First-principles data

| Crystal | Symmetry | Case | Functional | Remark | Result | measured |
|---|---|---|---|---|---|---|
| Ni3Ag3Sn2 | Pm | - | DFT (PBE) | - | DOS within ~0.2 eV of E<sub>F</sub> 0.484 states/eV per atom | - |
| NbSiC2 | P3m1 | -1.2% uniaxial strain along [0001] | PET-MAD-S 1.6 (machine-learned potential) | - | average volume per atom 12 Å³ per atom | - |
| Y<sub>2</sub>Ru<sub>3</sub>Fe<sub>3</sub>Si<sub>4</sub> | No. 10 | - | PET-OMat-S (machine-learned potential) | - | bulk modulus B<sub>0</sub> 155 GPa | - |
| RbTe<sub>2</sub>Se<sub>6</sub> | No. 166 | - | DFT-LDA | - | average volume per atom 33 Å³ per atom | - |
| GeSb2Se2Te2 | - | sheet, +1.2% biaxial strain in its plane | DFT-LDA | doubtful | EA 5.7 eV | - |
| rock-salt TiN | Fm-3m | -0.75% uniaxial strain along [110] | DFT (PBEsol) | - | mass per unit volume 5.544 g/cc; nearest-neighbor distance averaged over all atoms 2.098 Å; minimum distance from N to its nearest neighbors 2.098 Å; maximum distance from N to its first-shell neighbors 2.105 Å; mean transverse strain ε<sub>trans</sub> 0.181 % | unstrained TiN (cubic (fcc), Fm-3m): density 5.4 g/cm³ |
| W<sub>2</sub>TiVO<sub>8</sub> | No. 47 | under biaxial strain of +1.5% in the (001) plane | DFT (PBE) | doubtful | DOS within ~0.4 eV of E<sub>F</sub> 0.646 states/eV per atom; strain energy 8.735 meV/atom; direction-averaged in-plane stress σ<sub>ip</sub> (positive for tension) 8.455 GPa | - |
| PtIrAlAs | Pmn21 | - | MACE-MPA-0 (machine-learned potential) | - | arithmetic mean of the Voigt and Reuss shear moduli 49.14 GPa; E<sub>VRH</sub> 133.7 GPa | - |